DFT results

| Crystal | Space group | Functional | Result |
|---|---|---|---|
| C3H2K2O5 | P21/c | r2SCAN+rVV10 | hole mass (along b) 17 m_e; hole mass (at 3° from the normal to the bc plane) 31 m_e |
| BaLa2Ge2S8 | Cc, monoclinic | r2SCAN+rVV10 | hole mass (at 9° from a) 3.0 m_e; hole mass (along b) 4.3 m_e; hole mass (at 9° from the normal to the ab plane) 12 m_e |
| C4H4CdN10 | Pbcn | r2SCAN+rVV10 | hole mass (along a) 2.8 m_e; hole mass (along c) 3.7 m_e; hole mass (along b) 24 m_e |
| Sn2SiSe4 | P2_1/c, monoclinic | r2SCAN+rVV10 | hole mass (at 14° from a) 0.36 m_e; hole mass (at 14° from the normal to the ab plane) 0.57 m_e; hole mass (along b) 1.2 m_e |
| B6H10 | Cmc2_1, orthorhombic | r2SCAN+rVV10 | hole mass (along b) 2.6 m_e; hole mass (along a) 4.0 m_e; hole mass (along c) 5.9 m_e |
| HfVCl6 | P-31c | r2SCAN+U+rVV10 | hole mass (in the ab plane) 25 m_e |
| NbVCo2Sn2 | Pm, monoclinic | DFT-r2SCAN | hole mass (at 3° from a) 1.4 m_e; hole mass (along b) 1.6 m_e; hole mass (at 3° from the normal to the ab plane) 1.8 m_e |
| K2LiTl3Cl6 | C2/m | r2SCAN+rVV10 | hole mass (at 10° from [101]) 0.63 m_e; hole mass (at 10° from [10−1]) 5.5 m_e; hole mass (along b) 6.8 m_e |
| Na2DyYS4 | P2/m | DFT-r2SCAN | hole mass (along a) 0.85 m_e; hole mass (along b) 0.86 m_e; hole mass (normal to the ab plane) 2.2 m_e |
| SrNb2S4 | Pbcm | DFT-r2SCAN | hole mass (along b) 0.41 m_e; hole mass (along a) 0.75 m_e; hole mass (along c) 0.81 m_e |
| Cs2Cu2ZrSe4 | C222, orthorhombic | r2SCAN+rVV10 | hole mass (along b) 1.5 m_e; hole mass (along a) 4.7 m_e; hole mass (along c) 11 m_e |
| Cs2CuFeBr6 | I4/mmm, tetragonal | r2SCAN+U+rVV10 | hole mass (in the ab plane) 0.58 m_e; hole mass (along c) 0.88 m_e |
| NaBe2AsH2 | P2_1/m, monoclinic | DFT-r2SCAN | hole mass (along b) 0.72 m_e; hole mass (at 7° from [101]) 1.5 m_e; hole mass (at 8° from [10−1]) 6.5 m_e |
| RbHgI | P4/nmm, tetragonal | r2SCAN+rVV10 | hole mass (in the ab plane) 0.44 m_e |
| Ag2PuF6 | Immm | DFT-r2SCAN | hole mass (along a) 3.6 m_e; hole mass (along b) 6.6 m_e; hole mass (along c) 43 m_e |
| C8H9BrOS | P-1, triclinic | r2SCAN+rVV10 | hole mass (along [1−10]) 0.87 m_e |
| RbThBS4 | P2_1/m, monoclinic | DFT-r2SCAN | hole mass (along b) 0.29 m_e; hole mass (along a) 3.0 m_e; hole mass (normal to the ab plane) 30 m_e |
| KHgI | P4/nmm, tetragonal | r2SCAN+rVV10 | hole mass (in the ab plane) 0.25 m_e |
| CsAg2NbCl8 | P-1, triclinic | r2SCAN+rVV10 | hole mass (at 14° from b) 0.65 m_e; hole mass (at 15° from [111]) 3.0 m_e; hole mass (at 15° from [10−1]) 12 m_e |
| TlMoF4 | C2/c, monoclinic | r2SCAN+U | hole mass (at 7° from a) 2.0 m_e; hole mass (along b) 6.0 m_e; hole mass (at 7° from the normal to the ab plane) 9.2 m_e |
| C2H12Cl4N6Zn | P-1 | r2SCAN+rVV10 | hole mass (along b) 0.95 m_e |
| NdGdCu2O2S2 | P4mm, tetragonal | DFT-r2SCAN | hole mass (in the ab plane) 0.93 m_e; hole mass (along c) 4.6 m_e |
| K4Sm3TbTe8 | R-3m | r2SCAN+rVV10 | hole mass (in the ab plane) 0.38 m_e; hole mass (along c) 2.1 m_e |
| C12H22Cl2CoN2O12 | P-1 | r2SCAN+U+rVV10 | hole mass (at 15° from c) 27 m_e; hole mass (at 9° from b) 48 m_e |
| C16H17BrN2O4 | P-1, triclinic | r2SCAN+rVV10 | hole mass (at 14° from b) 5.2 m_e; hole mass (at 13° from [10−1]) 6.5 m_e; hole mass (at 27° from a) 22 m_e |
| C12H10Li2O6 | C2/c | r2SCAN+rVV10 | hole mass (along c) 1.8 m_e; hole mass (along b) 2.0 m_e |
| Cs2FeTe2 | Ibam, orthorhombic | r2SCAN+rVV10 | hole mass (along a) 19 m_e; hole mass (along c) 21 m_e |
| Ag2Cr2O7 | P-1, triclinic | DFT-r2SCAN | hole mass (at 45° from b) 1.8 m_e; hole mass (at 33° from the normal to the ab plane) 4.2 m_e; hole mass (at 30° from the normal to the bc plane) 9.7 m_e |
| C6H18Cl2N18NiO4 | P3, trigonal | r2SCAN+rVV10 | hole mass (along c) 22 m_e |
| MgCo4(P2O7)4 | P1, triclinic | r2SCAN+U | hole mass (at 13° from the normal to the ab plane) 2.9 m_e; hole mass (at 13° from b) 8.3 m_e; hole mass (at 14° from a) 29 m_e |
| KSb(NO3)F3 | Pbca, orthorhombic | DFT-r2SCAN | hole mass (along c) 2.6 m_e; hole mass (along a) 2.8 m_e |
| HfTi2O6 | C2/m, monoclinic | DFT-r2SCAN | hole mass (at 5° from the normal to the ab plane) 0.93 m_e; hole mass (along b) 2.4 m_e; hole mass (at 5° from a) 2.5 m_e |